First-principles data

Formula, Case, Theory, Magnetization M [μB/atom]
MnCr2TaO8, "(010) film, about 10 Å thick (on the ordered crystal's own axes), with Se for the outermost O", DFT-r2SCAN, 0.72